Calculated properties

* oxidative addition MoBr₄(g) + H₂O(g) → MoH(OH)Br₄(g): ωB97X-D3(BJ) (remark: a species has a lower, rearranged form; the path may end in a higher isomer of the product) O–H distance in the product (broken bond) 3.17 Å, MBO(O···H) for the cleaved bond in the product 0.00, length of the new molybdenum–oxygen bond in the reaction product 1.83 Å, MBO of the newly formed Mo–O bond in the product 1.23, length of the new molybdenum–hydrogen bond in the reaction product 1.62 Å, MBO of the newly formed Mo–H bond in the product 0.80
* gas-phase oxidative-addition TS for Pt(CH₃)₂(CO)₂ + H₂O → PtH(CH₃)₂(OH)(CO)₂, along the singlet reaction coordinate: ωB97X-D3(BJ) length of the breaking O–H bond 1.52 Å, Mayer bond order (MBO) of the O–H bond being broken 0.31, length of the developing platinum–oxygen bond 2.16 Å, forming-bond Pt-O Mayer BO 0.50, length of the developing platinum–hydrogen bond 1.63 Å, forming-bond Pt-H Mayer BO 0.56
* transition state of the gas-phase oxidative addition IrCp + H2O → IrHCp(OH), along the singlet reaction coordinate: ωB97X-D3(BJ) length of the breaking O–H bond 1.19 Å, Mayer bond order (MBO) of the O–H bond being broken 0.48, length of the developing iridium–oxygen bond 2.08 Å, forming-bond Ir-O Mayer BO 0.48, length of the developing iridium–hydrogen bond 1.74 Å, forming-bond Ir-H Mayer BO 0.54